Simulation summary

a-InGaZnO4, 12 non-hydroxyl O atoms (those within 4 Å of the defect) at interstitial H (charge +1; as a hydroxyl; nearest metals Ga at 2.4 Å, Ga at 2.5 Å, In at 2.5 Å, In at 2.6 Å and Zn at 3.3 Å)
functional: DFT-r2SCAN
remark: not checked against measurements; a learned potential made the glass; without the cell's charged background, about 0.2 eV higher per unit of positive charge
mean O 1s binding energy shift in the initial-state approximation, relative to the same atoms without the defect: 0.15 eV